* KBaSb (P4/nmm): hybrid DFT (HSE06) computed band-gap energy 1.3 eV
* Au2ScHgSi2 (Amm2): r2SCAN+SOC computed band-gap energy 0.0 eV
* ordered VSi0.75Ge0.25 (R3): hybrid DFT (HSE06) computed band-gap energy 0.0 eV
* K3NaSe4O10 (Pm), on the lattice of K3NaS4O10: hybrid DFT (HSE06) computed band-gap energy 3.1 eV
* CoV2Si2 (Immm): PBEsol+DMFT computed band-gap energy 0.0 eV
* AlIn2PSb2 (Cm), at 1 GPa: hybrid DFT (HSE06) computed band-gap energy 1.0 eV
* Tl2ZrCl4IBr (Cm), +1.5% biaxial strain in the (001) plane: DD-r2SCANH computed band-gap energy 4.5 eV
* AlGaN2 (P3m1), 4 + 4 superlattice: GLLB-SC computed band-gap energy 4.0 eV
* Al2Ga2B3P7 (I-4m2): hybrid DFT (HSE06) computed band-gap energy 1.4 eV
* PtSnVSe6 (Cm): HSE06+D3(BJ) computed band-gap energy 0.0 eV
* FePtNi10 (C2/m), -2.4% uniaxial strain along [010]: MGGAC computed band-gap energy 0.0 eV
* PbBa4TeSe4 (I4/m): DFT-PBEsol computed band-gap energy 1.7 eV
* BeBaSbH (P3m1): hybrid DFT (HSE06) computed band-gap energy 1.9 eV
* ZrTa3C4 (Pmmm): hybrid DFT (HSE06) computed band-gap energy 0.0 eV
* Mn3V2 (I4/mmm): hybrid DFT (HSE06) computed band-gap energy 0.0 eV
* TlWOBr4 (C2/m), under biaxial strain of +1.6% in the (100) plane: rVV10 computed band-gap energy 0.0 eV